| compound | symmetry | case | theory | calculated band gap [eV] | experiment |
|---|---|---|---|---|---|
| ordered Ga₁.₅In₀.₅O₃ | No. 8 | - | hybrid DFT (HSE06) | 3.5 | Ga1.5In0.5O3 (alloy): band gap = 4.55 eV (PLD film) |
| InAlO₃ | No. 155 | R32 site ordering, fraction of unlike pairs = 75% | HSEsol | 3.9 | - |